Simulation summary

Within r2SCAN with HSE06 band edges + a polaron self-interaction correction, interstitial Na (Na_{i}) in ZrO2 [Pca21] (remark: the carriers may be the host's own; a lower state may be missing) is found to have a ZPL (h⁺ capture at q = 0) of 4.85 eV, a relaxation energy for hole capture in charge state 0 of 0.98 eV, an average phonon energy for hole capture in charge state 0 of 61 meV, a lower bound on the HR factor for hole capture at charge 0 of 16.2, a ΔEb (classical, nonradiative hole capture, q = 0) of 3.79 eV and an emission FWHM at room temperature for hole capture in charge state 0 of 0.63 eV. Within LAK on r2SCAN geometries, a Zn atom (bonded to 3 O; to 4 O without the defect; 2.08 Å from the defect) at an O vacancy holding one H (charge +1; as H on metal; the missing O was bonded to 1 Ga and 3 Zn; nearest metals Zn at 1.7 Å, Zn at 1.9 Å, Zn at 2.1 Å, Ga at 2.7 Å and In at 3.5 Å) in amorphous phase of In-Ga-Zn-O with 1:2:1 cation stoichiometry (remark: such values missed their lab check; a learned potential made the glass; the sign means little, as η is near 1) is found to have a ⁶⁷Zn quadrupole coupling C_Q (eQV_zz/h) of 41.0 MHz. An O atom (neighbours Ga at 1.85 Å (which has 4 O), In at 2.05 Å (5 O), Zn at 2.09 Å (5 O); 2.68 Å from the defect) at an O vacancy (charge +2; the missing O was bonded to 1 In, 1 Ga and 1 Zn; nearest metals Ga at 2.3 Å, In at 2.5 Å, Zn at 2.7 Å, Ga at 2.7 Å and Ga at 3.2 Å) in InGaZnO4 with an amorphous structure (broadening of 1 eV, energy axis shifted so the ZnO peak matches experiment) was studied in r2SCAN with a full core hole (remark: not checked against measurements; a learned potential made the glass), where its σ_peak (O K-edge absorption, 1st of 4 peaks) equals 0.92 Mb, its O K-edge XAS intensity at the top of peak 2 of 4 (as a cross section) equals 0.87 Mb, its peak absorption cross section σ_peak at the oxygen K edge (3rd peak out of 4) equals 0.73 Mb and its O K-edge XAS peak cross-section (peak 4 of 4) equals 0.47 Mb. Within PBEsol on r2SCAN geometries, the recoil ejection of Cl from the surface of initially bare monoclinic HfO2(-111), then modified (O replaced by 2 Cl: 0.8 per nm²) (primary knock-on atom Cl, 0.20 Å deeper than the outermost atom, 2 Cl–Hf bonds to the slab, directed along the normal toward vacuum, 1.31 nm² cell, 0 K) (remark: not checked against measurements) is found to have a single-point removal energy of neutral Cl with no geometry optimization of 5.81 eV.